Simulation summary

| Formula | System | Method | Remark | Result |
|---|---|---|---|---|
| amorphous Al2O3 surface with OH at an areal density of 7.2 nm⁻² | surface Al atom (bonded to 5 O, and to O of the adsorbate; 2.0 Å below the adsorbate-free surface's top heavy atom) beside intact adsorbed HCHO, coverage 0.90 per nm² | r²SCAN ΔSCF on r²SCAN+rVV10 geometries | one small patch, and a learned potential made the glass; the surface is metastable, as it has a lower form; at best metastable, as a reacted form is lower | core-level Al 2p3/2 binding-energy shift (relative to the substrate's own line) 0.74 eV; initial-state part of the Al 2p3/2 shift (relative to the substrate's own line) 0.57 eV; final-state (screening) part of the Al 2p3/2 shift (relative to the substrate's own line) 0.17 eV |
| bare (110) face of RuAl | Al atom (in C2H6Al; bonded to 2 C, and to 2 Ru of the surface) of reacted AlMe2Cl (split into C2H6Al (on Ru) and Cl (on Al and Ru)), coverage 1.00 per nm² | PBEsol ΔSCF on r²SCAN+rVV10 geometries | not checked against measurements; other products may be lower | core-level Al 2p3/2 binding-energy shift (relative to Al bonded to 2 C and Cl in gaseous AlMe2Cl, after adding the adsorbate-free surface's work function) -2.96 eV |
| bare β-Si3N4(10-10) | Al atom (in CH3Al; bonded to C, and to 3 N of the surface) of reacted AlMe2Cl (split into CH3Al (on N), CH3 (on Si) and Cl (on Si)), coverage 0.76 per nm² | PBEsol ΔSCF on r²SCAN+rVV10 geometries | not checked against measurements; other products may be lower | core-level Al 2p3/2 binding-energy shift (relative to Al bonded to 2 C and Cl in gaseous AlMe2Cl) -0.89 eV |
| bare (110) face of NiAl | surface Al atom (bonded to 6 Ni and 3 Al, and to O of the adsorbate; 0.2 Å above the adsorbate-free surface's top heavy atom) beside intact adsorbed Ti(OMe)4, coverage 1.08 per nm² | PBEsol ΔSCF on r²SCAN+rVV10 geometries | its lab check passed, but had no case like this | core-level Al 2p3/2 binding-energy shift (relative to the substrate's own line) 0.32 eV |
| bare (10-10) face of AlN | surface Al atom (bonded to 3 N, and to F of the adsorbate; 0.1 Å below the adsorbate-free surface's top heavy atom; one of 2 alike) beside reacted SiF4 (split into F3Si (on Al and N) and F (on Al)), coverage 1.08 per nm² | r²SCAN ΔSCF on r²SCAN+rVV10 geometries | its lab check passed, but had no case like this; other products may be lower | core-level Al 2p3/2 binding-energy shift (relative to the substrate's own line) 0.89 eV; initial-state part of the Al 2p3/2 shift (relative to the substrate's own line) 0.55 eV; final-state (screening) part of the Al 2p3/2 shift (relative to the substrate's own line) 0.34 eV |